{"formula": "Zn(C2H5)2* + WO2Cl2* → Zn(C2H5)2Cl* + WO2Cl* on W(110)", "xc": "harmonic transition-state theory on optB88-vdW//rev-vdW-DF2", "remark": "the same calculation in rev-vdW-DF2 missed its lab check on barriers; a pose with a barely broken bond is lower; the path's real top is probably higher; only an estimate, as no saddle converged", "log10 of the forward rate coefficient in s⁻¹ per surface site at 200 °C, for unit coverages of the reactants": -3.5, "log10 of the forward rate coefficient in s⁻¹ per surface site at 300 °C, for unit coverages of the reactants": -0.6, "log10 of the forward rate coefficient in s⁻¹ per surface site at 400 °C, for unit coverages of the reactants": 1.4}
{"formula": "reaction HfH(cyclo[CCHCHCHCH])(NH)Cl* → HfH(NH)Cl* + cyclo[CCHCHCHCH]* on Hf/N-terminated HfN(100)", "xc": "harmonic transition-state theory on RPBE//rev-vdW-DF2", "remark": "the saddle has no imaginary mode on a rigid slab; an earlier saddle may be higher", "log₁₀ of the forward rate constant kf (s⁻¹) at 200 °C": 0.6, "log₁₀ of the forward rate constant kf (s⁻¹) at 300 °C": 2.7, "log₁₀ of the forward rate constant kf (s⁻¹) at 400 °C": 4.2, "log10 of the reverse rate constant in s⁻¹ at 300 °C, per site at unit coverages": 10.6}